Computed values

crystal & symmetry & system & method & remark & result \\
\hline
GeSc$_2$Se$_2$Te$_2$ & - & sheet & HSE06 & doubtful & VBM depth below vacuum 5.5 eV \\
Ta$_2$Nb$_2$Si$_3$Ge & Pm & - & r2SCAN & - & calculated band gap 0.0 eV \\
AsSbSe$_2$Te & - & sheet, two layers, parallel, Se over As & PBE+D3(BJ) & doubtful & calculated direct band gap 0.588 eV \\
Y$_2$TaNbO$_8$ & P1 & 1 + 1 superlattice & PBE & - & hole conductivity effective mass (directional harmonic mean) 1.906 m_0 \\
PbGeC2 & P63mc & - & r2SCAN & doubtful: it includes the strain energy of another functional's geometry & ΔH$_f$ 1.0 eV atom⁻¹ \\
InBAl$_2$Sb$_2$AsP & Pmm2 & 1 + 1 superlattice & PBEsol & - & cell volume per atom 24 Å^3/atom \\
Na$_2$BiSbS$_3$Te & Cm & 3 + 3 superlattice & LDA & - & hole conductivity effective mass (directional harmonic mean) 0.833 m_0 \\
LaCo$_2$Ge$_2$ & I4/mmm & - & LDA & doubtful: it includes the strain energy of another functional's geometry & ΔH$_f$ -0.6 eV atom⁻¹ \\
BaSrTiSnO6 & P4/mmm & 2 + 2 superlattice & PBEsol & - & calculated density 6.245 g/cm³; avg. NN distance r$_{NN}$ 2.144 Å; unit cell dimension a 4.023 Å; c 16.02 Å; average bond length from Ba to its 12 closest atoms 2.864 Å; average bond length from Sr to its 12 closest atoms 2.818 Å \\
RhPt & P4/mmm & 3 + 3 superlattice & PW91 & - & cell volume per atom 15 Å^3/atom \\
L12 NbCo3 & Pm-3m & - & RPBE & - & near-Fermi-level density of states (DOS, window half-width ≈ 0.4 eV) 1.110 states/eV per atom \\
InGa$_2$N$_3$ & Imm2 & - & HSE06@PBE & - & calculated band gap 1.6 eV \\
Mo$_2$Ni$_2$Cu$_2$AlIr & Pmmm & 1 + 1 superlattice & r2SCAN & - & near-Fermi-level density of states (DOS, window half-width ≈ 0.4 eV) 0.929 states/eV per atom \\
Ni2SeS & P-3m1 & 2 + 2 superlattice & PBE & - & ΔH$_f$ -0.2 eV atom⁻¹ \\
Si$_6$GeCSn$_4$ & Pm & 1 + 1 superlattice & MACE-MPA-0 (machine-learned potential) & doubtful: it relaxed to a cell whose proportions differ from the given one's by over 8% & ΔH$_f$ 0.2 eV atom⁻¹ \\
Bi$_2$Te$_2$Se & - & sheet, two layers, turned 180°, Te over Te & PET-MAD-S 1.6+D3(BJ) (machine-learned potential) & - & bilayer binding energy 0.183 J/m^2 \\